| Compound | Space group | Case | Functional | Remark | Result |
|---|---|---|---|---|---|
| Ti2Li | I4/mmm | constrained to the Ti2Ag lattice | HSE06 | without LO-TO splitting | highest-frequency Γ mode without LO–TO splitting 409 cm⁻¹ |
| SrNiZn2 | R3m | - | LDA | - | calculated band-gap energy 0.00 eV |
| Mo4W3Al | Pmmm | constrained to the Ta4W3Al lattice | HSE06 | - | density of electronic states g(E) within roughly 0.2 eV on either side of the Fermi level 0.654 states/eV per atom |
| Mg5CdO6 | P-3m1 | - | mTASK | - | calculated band-gap energy 4.05 eV |